DFT results

| crystal | symmetry | case | functional | remark | electron band mass [m₀] | experimental value |
|---|---|---|---|---|---|---|
| Ba4Se3O | Pm-3m | - | DFT (PBEsol) | - | 0.40 | - |
| 3C-SiC | F-43m | +2.4% uniaxial strain along [110] | rSCAN | doubtful: differences from other cells or methods may come from unequal k-meshes, smearings or other settings | 0.30 | unstrained SiC (zincblende, F-43m): electron mass = 0.31 m_e |
| YScN2 | P3m1 | - | DFT-LDA | - | 0.69 | - |
| rock-salt strontium monoxide | Fm-3m | (111)-plane biaxial strain: -1% | GLLB-SC | - | 0.57 | unstrained SrO (Fm-3m): electron mass = 0.77 m_e (polaron, Hall mobility) |
| HgBeS2 | R3m | - | DFT-LDA | - | 0.13 | - |
| scheelite-type barium molybdate(VI) | - | under 3 GPa pressure | DFT (PBEsol) | - | 2.52 | - |
| NaCl-type calcium monoselenide | - | - | DFT (PBE) | - | 0.40 | - |
| rutile MgF2 | P42/mnm | +2% uniaxial strain along [001] | LAK | - | 0.52 | - |
| KMgBi | P4/nmm | - | DFT (PBE) | - | 0.06 | - |
| wurtzite aluminium nitride | - | +1% uniaxial strain parallel to [11-20] | mBJ | - | 0.34 | - |
| rock-salt strontium monoselenide | Fm-3m | - | DFT-LDA | - | 0.36 | - |
| B3 zinc monoxide | - | under 9 GPa pressure | r2SCAN meta-GGA | - | 0.19 | ZnO (wurtzite, P63mc) at ambient pressure: electron mass = 0.28 m_e (isotropic) |
| zinc-blende CdTe | F-43m | -1.5% biaxial strain in the (110) plane, other dimensions held | DFT (PBEsol) | - | 0.06 | unstrained CdTe (F-43m): electron mass = 0.1 m_e (298 K) |
| MgPbSe₂ | R-3m | - | DFT (PBE) | - | 0.25 | - |
| Lu₂VAsO₈ | I-4m2 | - | DFT-LDA | - | 1.98 | - |
| rock-salt CaS | Fm-3m | +2% uniaxial strain along [001] | PBEsol+D3 | doubtful | 0.38 | - |
| Li2O | Fm-3m | - | DFT (PBEsol) | - | 0.51 | - |
| aluminium antimonide (AlSb) | F-43m | +2.25% [111] uniaxial strain, lateral dimensions fixed | DFT (PBEsol) | doubtful | 0.16 | unstrained AlSb (zincblende, F-43m): electron mass = 0.39 m_e |
| boron nitride (BN) | P-6m2 | - | r2SCAN meta-GGA | doubtful: the k-points may have missed a band edge, or a crossing of bands | 0.76 | - |
| antifluorite dirubidium sulfide | - | under 4 GPa pressure | r2SCAN+rVV10 | - | 0.35 | - |
| zinc-blende AlP | F-43m | at 4 GPa | PBEsol+D3 | - | 0.31 | - |
| zinc-blende indium monophosphide | - | +1.5% biaxial (001) strain at constant perpendicular cell length | DFT (PBEsol) | - | 0.03 | unstrained InP (F-43m): electron mass = 0.077 m_e (conductivity) |
| rock-salt lithium fluoride | - | under 6 GPa pressure | DFT-LDA | - | 0.97 | - |
| Ga₃P₂Sb | Imm2 | - | DFT (PBEsol) | doubtful | 0.07 | - |
| zinc-blende gallium monophosphide | - | - | DFT (PBE) | doubtful | 0.10 | electron mass = 0.25 m_e (n-type, cyclotron mass, B along [100], pulsed-field cyclotron resonance) |
| K₄ZnAs₂ | R-3m | under 1 GPa pressure | DFT (PBEsol) | - | 0.24 | - |
| lithium zirconium nitride (Li₂ZrN₂) | P-3m1 | (0001)-plane biaxial strain: -1.6% | DFT (PBE) | - | 0.65 | - |
| barium tritelluride (BaTe₃) | P-42₁m | - | DFT (PBEsol) | doubtful: the cells may differ in a second way, such as a distortion that only some of them made, so their differences needn't come from the stated change | 0.16 | - |
| BeCdSSe | P3m1 | - | SCAN | - | 0.19 | - |
| GaAl2PSb2 | Cm | on the lattice of GaAl2AsSb2 | DFT (PBEsol) | - | 0.21 | - |
| MgO | Fm-3m | +1.6% uniaxial strain along [001], other dimensions held | DFT (PBE) | - | 0.34 | - |
| lanthanum yttriate (LaYO₃) | P3m1 | under 3 GPa pressure | r2SCAN meta-GGA | - | 0.98 | - |